Calculated properties

[HSE] bixbyite lanthanum oxide, Pt interstitial (remark: the guest may have taken a host atom's site): distance from the Pt atom to its nearest neighbour, La (charge -2) = 2.66 Å